Calculated properties

[r²SCAN] Mn2TiO4 [P4322], (001) surface (remark: on (001), C next to Mn, H to O): r²SCAN co-adsorption energy of adjacent CH4 fragments = 1.14 eV
[r2SCAN+rVV10] Lu2IrIn [Fm-3m]: density = 13.02 g cm⁻³, formation energy ΔE_cp relative to the most competing phases = 129 meV per atom, cohesive energy (E_coh) = 5.54 eV atom⁻¹, density of states at the Fermi level = 0.45 per eV per atom
[r²SCAN] Nb1 Ni2 Sb1 [Fm-3m]: theoretical bandgap energy = 0.00 eV
[G0W0@r2SCAN (with r2SCAN's spin-orbit coupling added)] Hg1 Se4 Zn3 [Pmn2_1]: theoretical direct QP gap (G₀W₀+SOC) = 1.79 eV, theoretical difference between the direct and fundamental band gaps (G0W0+SOC) = 0.00 eV